Computed values

PBEsol run on Sc5RhPd4 [P4/mmm, tetragonal] finished: density of states within about 0.2 eV of the Fermi level = 0.632 states/eV per atom
LDA run on La2Cu2PbSn [P-6m2, hexagonal], -0.8% equibiaxial strain in (0001) finished: density of states within about 0.2 eV of the Fermi level = 0.332 states/eV per atom, energy relative to the unstrained cell = 1.434 meV/atom, mean in-plane stress, positive in tension = -1.248 GPa
r2SCAN+rVV10 run on Nb2Se [P4/nmm, tetragonal], +1% equibiaxial strain in (001) finished: density of states within about 0.2 eV of the Fermi level = 0.573 states/eV per atom
r2SCAN run on Rh6PdPt [Cmmm, orthorhombic] finished: density of states within about 0.2 eV of the Fermi level = 1.454 states/eV per atom
PBEsol run on CaAg2GeS4 [I-42m, tetragonal], uniaxial strain ε = -0.5% along [001] finished: density of states within about 0.2 eV of the Fermi level = 0.015 states/eV per atom, energy relative to the unstrained cell = 0.100 meV/atom, uniaxial stress, positive in tension = -0.244 GPa
PBEsol run on YGe3 [Cmcm, orthorhombic], at 4 gigapascals finished: density of states within about 0.2 eV of the Fermi level = 0.305 states/eV per atom
PBEsol run on Pt4Ni5 [I4/mmm, tetragonal], +1.6% equibiaxial strain in (001) finished: density of states within about 0.2 eV of the Fermi level = 1.683 states/eV per atom, spin polarisation near the Fermi level = -54.51 %, largest spin moment on one atom = 0.768 μB, energy relative to the unstrained cell = 5.124 meV/atom, mean in-plane stress, positive in tension = 4.123 GPa
r2SCAN run on ScMnPb [P4/nmm, tetragonal] finished: density of states within about 0.2 eV of the Fermi level = 0.438 states/eV per atom, spin polarisation near the Fermi level = -47.91 %, largest spin moment on one atom = 4.144 μB
r2SCAN run on Ta4AuC2Bi [P-6m2, hexagonal] finished: density of states within about 0.2 eV of the Fermi level = 0.306 states/eV per atom
PBEsol run on V4FeSe4 [I4/m, tetragonal] finished: density of states within about 0.2 eV of the Fermi level = 0.711 states/eV per atom, spin polarisation near the Fermi level = -0.44 %, largest spin moment on one atom = 1.435 μB
r2SCAN run on Sr2Zn4Ga3Sn [P-4m2, tetragonal], at 6 gigapascals finished: density of states within about 0.2 eV of the Fermi level = 0.299 states/eV per atom
r2SCAN+rVV10 run on V5ZnC2 [Immm, orthorhombic] finished: density of states within about 0.2 eV of the Fermi level = 0.466 states/eV per atom